First-principles data

compound & symmetry & theory & unscreened plasma energy of free electrons [eV] & least unscreened plasma energy over polarisations [eV] & lowest plasmon [eV] & width of clear window above plasmon [eV] & plasmonic quality −ε1/ε2 at 633 nm & sunlight absorbed by an opaque piece [%] \\
\hline
P2H4I3 & C2/c & r²SCAN+rVV10 & 2.61 & 0.16 & 3.89 & 0.00 & 2.0 & 65 \\